Simulation summary

| crystal | system | functional | remark | shorter forming-or-breaking Ru-C distance at the TS [Å] | longer reacting Ru-C distance at the transition state [Å] | reacting Ru···Ru separation at the saddle point [Å] |
|---|---|---|---|---|---|---|
| bare Ru(0001) | reaction Ru(dmbd)(CO)3 → Ru(dmbd)(CO)2* + CO* (Ru(dmbd)(CO)3 = tricarbonyl(2,3-dimethylbutadiene)ruthenium) at a full inhibitor layer of ethanol (bound by EtOH → C2H5O* + ½ H2; 5.7 per nm²), less one molecule per cell,, 1.57 nm² cell | r²SCAN+rVV10 | the inhibitors move aside, over an unknown barrier | 1.88 | 2.57 | 2.76 |